formula	symmetry	system	theory	remark	result
an isolated pair of neutral H and Co atoms	-	lowest electronic state found, relative to the separate atoms	scalar-relativistic r²SCAN	not checked against measurements	E_int at R = 0.25 Å 395.7 eV; E_int at R = 0.3 Å 257.5 eV
amorphous InGaZnO4 (a-InGaZnO4)	-	In atom (bonded to 5 O; 3.16 Å from the defect) at an O vacancy (charge +2; the missing O was bonded to 3 In; nearest metals In at 2.1 Å, In at 2.2 Å, In at 2.2 Å, Zn at 3.0 Å and In at 3.2 Å)	DFT-r2SCAN	not checked against measurements; a learned potential made the glass; without the cell's charged background, about 0.2 eV higher per unit of positive charge; with the core hole its sign may differ	initial-state In 1s binding energy relative to the average for indium in the defect-free film -0.21 eV; defect-induced initial-state shift in the In 1s binding energy of the same atom -0.04 eV
amorphous In-Ga-Zn oxide (In:Ga:Zn = 3:1:1)	-	O atom (bonded to 4 In at 2.02 to 2.54 Å), defect-free, quenched sample 3	LAK on r²SCAN geometries	such values missed their lab check; a learned potential made the glass	¹⁷O quadrupole coupling constant (C_Q) 3.56 MHz
D022 HfAl3	I4/mmm	D022 structure	DFT-r2SCAN	not checked against measurements	combined area of the spin-up and spin-down Fermi surfaces 20.1 Å⁻²; average Fermi velocity 7.80 ×10⁵ m/s; N(EF) 0.290 states/(eV atom)
the reaction NH3* + F* → NH2* + HF* on Ni-terminated δ-Ni2Si(100) (axes b < a < c)	-	-	optB88-vdW//rev-vdW-DF2	the same calculation in rev-vdW-DF2 missed its lab check	E_act vs. separately adsorbed reactants 1.20 eV
TiSi2	Fddd	H atoms randomly occupying interstitial sites, 2.9 per 100 lattice sites	r²SCAN on PBEsol geometries	-	approximate relative contribution of titanium to the PDOS at EF 82 %; approximate relative contribution of silicon to the PDOS at EF 18 %; approximate relative contribution of hydrogen to the PDOS at EF 0.0 %
SiMe2Cl2 adsorbed on bare anatase TiO2(101)	-	coverage 0.86 per nm², intact	RPBE-D3//r²SCAN+rVV10	not checked against measurements; at best metastable, as a reacted form is lower in r2SCAN+rVV10	ΔE_ads (negative means binding) -0.66 eV
Si(100)-2×1 fully covered by F-Si-Si-F dimers	-	one impact of a neutral 15 eV Ar atom, incident along the normal, aimed at a point 0.1 Å from the highest atom, which is F, on a line that passes 0.11 Å from F 1.5 Å above the top and 0.60 Å from Si at the top, slab at 0 K, depths below the host's highest atom, negative above it	r²SCAN molecular dynamics	the total energy wasn't well conserved; one trajectory, not a mean	ΔPE at 111.6 fs 9.44 eV; ΔPE at 153.6 fs 10.43 eV; ΔPE at 237.6 fs 8.42 eV; ΔPE at 279.6 fs 8.80 eV; ΔPE at 321.6 fs 8.34 eV; ΔPE at 399.6 fs 7.62 eV
single ruthenium atom on the (110) face of iridium	-	-	DFT-PBEsol	the same calculation in r2SCAN+rVV10 missed its lab check on barriers; functionals disagree on its spin	lowest hopping diffusion barrier 0.798 eV; hopping diffusion barrier E_hop along the next-easiest direction after the easiest 1.700 eV; activation energy for adatom exchange with a surface atom 1.100 eV
a (100) superlattice of rutile TiO2 and GeO2	-	2 and 1 cation planes in turn, stress-free, space group Pnnm	r²SCAN+rVV10	not checked against measurements	normalized projection of the VBM onto O atoms 0.98; relative contribution of Ti orbitals to the CB edge 0.84; relative contribution of Ge orbitals to the CB edge 0.08; relative contribution of O orbitals to the CB edge 0.08
aqueous [Ru(C3H6NO3)(H2O)4]²⁺	-	octahedral, doublet, ligand bound by 1 amine N and 1 carboxyl O, protonated at alcohol O; ligand, in any protonation state: L-serinate	ωB97M-V/SMD//B3LYP-D4 with 12 explicit outer waters	-	net intrinsic atomic orbital charge of the outer-sphere water molecules 0.61 e
hydroxylated monoclinic ZrO2(-111) with 4.5 bridging OH nm⁻²	-	reaction C6H11O* + H* → C6H12O at a full inhibitor layer of 3-hexyne (bound by hexyne + H* → C6H11*; 3.0 per nm²), 1.33 nm² cell	transition-state theory on rev-vdW-DF2//r²SCAN+rVV10	r2SCAN+rVV10 missed its lab check on layers' densities and losses; the loss may only thin the layer	log10 of net reaction events per site per second at 150 °C, disregarding competing reactions -3.7; log10 of net reaction events per site per second at 250 °C, disregarding competing reactions 0.7; log10 of net reaction events per site per second at 350 °C, disregarding competing reactions 3.6; log10 of net reaction events per site per second at 450 °C, disregarding competing reactions 5.6
amorphous In2O3 (a-In2O3)	-	O atom (bonded to 4 In; 3.13 Å from the defect) at interstitial H (charge +1; as a hydroxyl; nearest metals In at 2.5 Å, In at 2.5 Å, In at 2.7 Å, In at 2.8 Å and In at 2.9 Å)	DFT-r2SCAN	such values missed their lab check; a learned potential made the glass; the sign means little, as η is near 1	¹⁷O quadrupole coupling constant (C_Q) 1.90 MHz; EFG asymmetry parameter η 0.93
AbbA BccB stacking configuration of a parallel GaS bilayer	-	sites lettered from the bottom, anions in capitals, in an applied vertical field D/ε0, positive upward, atoms held fixed, steps are vacuum above minus below, without the applied field's own drop	HSE06 on r²SCAN+rVV10 geometries	not checked against measurements	potential step ΔV under a vertical field of -2 V/nm -2464.7 mV; potential step ΔV under a vertical field of 0 V/nm -7.0 mV; potential step ΔV under a vertical field of 2 V/nm 2450.6 mV
elementary step N(CH3)2* → CH3NCH2* + H* at the Co/Si-terminated (100) surface of CoSi	-	-	optB88-vdW//rev-vdW-DF2	not checked against measurements	ΔE_rxn (species adsorbed separately) 0.32 eV
reaction cyclo[CCCHCHCH]* → CCHCHCHC* on Mo(110) precovered with 10.7 O per nm²	-	1.12 nm² cell	harmonic transition-state theory on rev-vdW-DF2	this method missed its lab check on clean surfaces' barriers; the layer rearranges into a higher form than its reference, and a lower one may exist; the layer has a lower arrangement that the search missed; the barrier may be far too high, as the path may not begin at the reactant's lowest pose	base-10 logarithm of the reverse reaction rate constant in s⁻¹ at 300 °C 1.8
loss of the cyclic CH2CHCHCHCHCH ligand from adsorbed Ru(cyclo-CH2CHCHCHCHCH) to the Ru(10-11) surface, leaving Ru*	-	-	r²SCAN+rVV10//rev-vdW-DF2	the same calculation in rev-vdW-DF2 missed its lab check; the barrier may be too low, as DFT didn't follow the whole path	barrier height from the adsorbed reactant to the transition state 0.68 eV
aqueous conversion of [Co(CN)(H2O)5]⁺ (octahedral, quartet, ligand bound by 1 C) to [Co(CN)(H2O)4]⁺ (trigonal bipyramidal, quartet, ligand bound by 1 C)	-	balanced by liquid water; ligand, in any protonation state: cyanide	PBE0-D3(BJ)/SMD//B3LYP-D4 with no outer waters	not checked against measurements	standard Gibbs energy difference (products − reactants) at 25 °C 11.6 kJ mol⁻¹
pristine W(110)	-	reaction Mo(NMe2)4 → C8H23MoN4* + H* (by C-H scission; Mo(NMe2)4 = tetrakis(dimethylamido)molybdenum) at a full inhibitor layer of butanethiol (bound by BuSH → C4H9* + S* + ½ H2; 2.7 per nm²), less one molecule per cell,, 1.48 nm² cell, gas at 10 Pa	transition-state theory on optB88-vdW//r²SCAN+rVV10	not checked against measurements; an unconfirmed saddle; assumes that the H is carried off; its electronic state is in doubt; with estimated vibrations	log10 of net reaction events per site per second at 150 °C, disregarding competing reactions 1.2; log10 of net reaction events per site per second at 250 °C, disregarding competing reactions 0.5; log10 of net reaction events per site per second at 350 °C, disregarding competing reactions -0.6
Si0.5Ge0.5(100), with OH on each dimer's Si and H on its Ge, on alternate sides of the row	-	band of the Si-O stretch of OH bonded to Si (mixed with the bend of OH bonded to Si; motion of the slab's own bonds; the lower in wavenumber of 2 such; 4 modes per cell), 1.2 nm² cell	r²SCAN+rVV10	one random arrangement of the alloy	harmonic wavenumber of the lowest mode in the band 792 cm⁻¹; maximum harmonic wavenumber among the band's modes 818 cm⁻¹; harmonic wavenumber for polarization perpendicular to the surface 817 cm⁻¹; harmonic IR band position for light polarized parallel to the surface 803 cm⁻¹
P at a subsurface interstitial site of the Ni/Si-terminated NiSi(111) surface	-	axes b < a < c, 1.3 P atoms/nm², most stable site 2.15 to 4.3 Å deep	r²SCAN+rVV10 on rescaled rev-vdW-DF2 geometries	the same calculation in rev-vdW-DF2 missed its lab check on pure metals; metastable, as a structure with a displaced host atom lies over 1 eV lower	absorption energy of P relative to PH3(g) − 3/2 H2(g) (negative = exothermic) 3.51 eV; E_rel with respect to P_ads 4.81 eV
rutile GeO2	P42/mnm	Mo_Ge defect, in its lowest form at each charge	DD-r²SCAN	not checked against measurements	minimum eigenvalue of the elastic dipole tensor P(q = +2), electron chemical potential at the VBM (positive for a defect that expands the host) 5.2 eV; intermediate principal value of the force dipole tensor (elastic dipole, positive for dilation of the crystal) in the +2 charge state, EF at the valence band top 12.4 eV; largest elastic dipole eigenvalue at charge +2, Fermi energy at the valence-band maximum (positive if the lattice expands) 16.8 eV
one Mo atom on free-standing monolayer 1T-PtS2 with one S vacancy in the upper face	-	-	rev-vdW-DF2 on r²SCAN+rVV10 geometries	the same calculation in r2SCAN+rVV10 missed its lab check; a lower state that displaces an atom of the sheet isn't counted	binding strength at the deepest site, measured from the isolated atom (positive if bound) 4.66 eV; energy of the most strongly bound site measured from the adatom state on the pristine sheet -1.89 eV
hydroxylated m-HfO2(-111) with 2.3 terminal and 2.3 bridging OH groups per nm²	-	band of the rock of CH3 bonded to Si (the lower in wavenumber of 2 such; one mode per cell) at the reacting site after the step O-H* + SiMe2(NMe2)2 → O-SiMe2(NMe2)* + HNMe2, 1.3 nm² cell	r²SCAN+rVV10	not checked against measurements; the product may have lower forms	IR band intensity per simulation cell (electric field along the surface normal) 0.0 km/mol